First-principles data

optB88-vdW on rev-vdW-DF2 geometries predicts that an ordered monolayer of the phosphonic acid C6H7O3P (R-PO(OH)2 → RPO3H* + H*, R = phenyl, H* on a surface anion) on pristine m-ZrO2(001) (packing density 3.73 molecules/nm², 1 per supercell) (remark: not checked against measurements; the surface may rebuild to a lower form; includes a rearrangement of the surface) has an energy change per molecule on reaction of the gas with the uncoated surface (negative if energy is released) of -3.77 eV.
BEEF-vdW on rev-vdW-DF2 geometries predicts that an ordered monolayer of the phosphonic acid C6H7O3P (R-PO(OH)2 → RPO3H* + ½ H2, R = phenyl) on unmodified platinum (111) (packing density 5 molecules/nm², 2 per supercell) (remark: not checked against measurements; includes a rearrangement of the surface) has an energy change per molecule on reaction of the gas with the uncoated surface (negative if energy is released) of -0.40 eV.
r2SCAN+rVV10 on rev-vdW-DF2 geometries gives an ordered monolayer of the carboxylic acid C5H10O2 (R-COOH → RCOO* + H*, R = butyl, H* on a surface anion) on bare MgO(100) (3.79 molecules per nm², 1 per cell) (remark: not checked against measurements) an energy change per molecule on reaction of the gas with the uncoated surface (negative if energy is released) of -1.85 eV.
BEEF-vdW on rev-vdW-DF2 geometries gives an ordered monolayer of the phosphonic acid C10H6F17O3P (R-PO(OH)2 → RPO3H* + H*, R = 1H,1H,2H,2H-perfluorodecyl, H* on a surface anion) on bare GeO2(110) in the rutile structure (packing density 2.24 molecules/nm², 2 per supercell) (remark: not checked against measurements; sensitive to the slab's thickness; protons moved, so the layer isn't quite the equation's product) an energy change per molecule on reaction of the gas with the uncoated surface (negative if energy is released) of -3.10 eV.
r2SCAN+rVV10 on rev-vdW-DF2 geometries predicts that an ordered monolayer of the carboxylic acid C13H23F3O2 (R-COOH → RCOO* + ½ H2, R = 12,12,12-trifluorododecyl) on unmodified copper (100) (packing density 3.94 molecules/nm², 1 per supercell) (remark: not checked against measurements) has an energy change per molecule on reaction of the gas with the uncoated surface (negative if energy is released) of -2.24 eV and a WF of the uncoated surface of 4.66 eV.
BEEF-vdW on rev-vdW-DF2 geometries predicts that an ordered monolayer of the carboxylic acid C19H38O2 (R-COOH → RCOO* + H*, R = octadecyl, H* on a surface anion) on clean AlN(10-10) (packing density 2.59 molecules/nm², 2 per supercell) (remark: not checked against measurements) has an energy change per molecule on reaction of the gas with the uncoated surface (negative if energy is released) of -5.50 eV.
optB88-vdW on rev-vdW-DF2 geometries gives an ordered monolayer of the phosphonic acid C12H24F3O3P (R-PO(OH)2 → RPO3H* + ½ H2, R = 12,12,12-trifluorododecyl) on unmodified iridium (111) (packing density 3.93 molecules/nm², 1 per supercell) (remark: not checked against measurements; a thicker slab probably binds a little more strongly) an energy change per molecule on reaction of the gas with the uncoated surface (negative if energy is released) of -2.79 eV.
optB88-vdW on rev-vdW-DF2 geometries gives an ordered monolayer of the amine C12H27N (R-NH2 → RNH2*, R = dodecyl) on clean GaN(10-10) (packing density 4.06 molecules/nm², 2 per supercell) (remark: not checked against measurements; protons moved, so the layer isn't quite the equation's product) an energy change per molecule on reaction of the gas with the uncoated surface (negative if energy is released) of -3.29 eV.
r2SCAN+rVV10 on rev-vdW-DF2 geometries gives an ordered monolayer of the thiol C11H22S (R-SH → RS* + ½ H2, R = undec-10-enyl) on bare NiAl(110) (3.46 molecules per nm², 2 per cell) (remark: not checked against measurements) an energy change per molecule on reaction of the gas with the uncoated surface (negative if energy is released) of -2.05 eV and a WF of the uncoated surface of 4.87 eV.